[HSE06] lithium niobite (LiNbO2), O 1s core level: binding energy below the valence band edge = 530.07 eV